DFT results

Within r²SCAN, a Zn atom (neighbours O at 1.95, 2.00, 2.00 and 2.08 Å; nearest metal In at 2.97 Å; 2.24 Å from the defect) at an O vacancy (charge +1; the missing O was bonded to 2 In, 1 Ga and 1 Zn; nearest metals Zn at 2.2 Å, In at 2.3 Å, In at 2.3 Å, Ga at 2.5 Å and Zn at 3.3 Å) in amorphous form of InGaZnO4 (remark: not checked against measurements; a learned potential made the glass; the structure isn't a minimum in HSE06; it may ionize in a larger cell; the isotropic part lacks core polarization; this form is never the stable one in HSE06) is found to have an isotropic ⁶⁷Zn hyperfine coupling constant of 28.1 MHz, a zinc-67 principal hyperfine parameter A of smallest magnitude of 24.0 MHz, a ⁶⁷Zn hyperfine principal value (intermediate in magnitude) of 25.6 MHz and a ⁶⁷Zn hyperfine coupling Azz (largest-magnitude principal value) of 34.6 MHz.